Computed values

DFT (PBEsol) predicts that Cu(100) surface alloy with 25 at.% Ru in the outermost layer (remark: the added element's arrangement is assumed) has a Cu d-band center relative to EF, topmost layer of -2.27 eV and a Ru d-band center relative to EF, topmost layer of -0.93 eV.